Simulation summary

compound, case, theory, remark, E(parent bulk) − E(monoclinic P21/c bulk) [meV per cation]
free-standing (100) slab of polar orthorhombic (Pca21) HfO2 with 2 cation layers, "c as the polar axis, lateral cell dimensions optimized, areas of the unrelaxed slab, no adsorbates", r²SCAN on r²SCAN+rVV10 geometries, not checked against measurements, 61.7
vacuum-separated ZrO2 (011) slab containing 7 cation planes and constructed from the nonpolar orthorhombic structure (space group Pbcn), "indexed with a = 5.0 Å, b = 5.6 Å, c = 5.2 Å, no adsorbates", LDA on r²SCAN+rVV10 geometries, not checked against measurements, 198.1
a free-standing (100) film of 3 cation layers cut from antipolar orthorhombic (Pbca) Hf0.5Zr0.5O2, "indexed on a 10.0 × 5.2 × 5.1 Å cell, Hf and Zr in alternate planes, bare", LDA on r²SCAN+rVV10 geometries, not checked against measurements, 26.8